| Compound | System | Theory | Remark | Result |
|---|---|---|---|---|
| GaMe3 adsorbed on hydroxylated monoclinic HfO2(001), with 7.6 bridging OH per nm² | coverage 0.95 per nm², intact | RPBE-D3//r2SCAN+rVV10 | not checked against measurements | adsorption energy (negative if bound) -0.83 eV |
| 2-butyne adsorbed on α-cristobalite SiO2(101) with 4.9 single silanols per nm² | coverage 0.61 per nm², intact | rev-vdW-DF2//r2SCAN+rVV10 | the same calculation in r2SCAN+rVV10 missed its lab check | adsorption energy (negative if bound) -0.53 eV |
| SO$_2$ on an unpassivated Si(100) wafer surface, p(2×2) with buckled dimers | associative (non-dissociative) adsorption at 0.85 nm⁻² | RPBE-D3//r2SCAN+rVV10 | the same calculation in r2SCAN+rVV10 missed its lab check | adsorption energy (negative if bound) -2.20 eV |
| Mo(N(CH3)2)4 adsorbed on Mo(110) precovered with 1.7 N(CH3)2 per nm² | in-plane cell area 1.75 nm² | rev-vdW-DF2 | this method missed its lab check on clean surfaces | adsorption energy E$_{ads}$ (negative = bound) -3.63 eV |
| C$_2$H$_6$ adsorbate on TiN(111) capped with a saturated NH layer in place of the next N layer | associative (non-dissociative) adsorption at 1.08 nm⁻² | vdW-DF2 | not checked against measurements; an idealized termination | adsorption energy (negative if bound) -0.22 eV |
| Ta(NtBu)(NEt2)3 adsorbed on bare α-Al2O3(0001) | associative (non-dissociative) adsorption at 0.73 nm⁻² | ωB97M-V//r2SCAN+rVV10 | not checked against measurements; partly dissociated, with a bond stretched by over 18% | adsorption energy (negative if bound) -4.26 eV |
| MoCl$_5$ on unpassivated, bare Ru(0001) | associative (non-dissociative) adsorption at 0.99 nm⁻² | r2SCAN+rVV10 | this method missed its lab check | adsorption energy (negative if bound) -5.96 eV |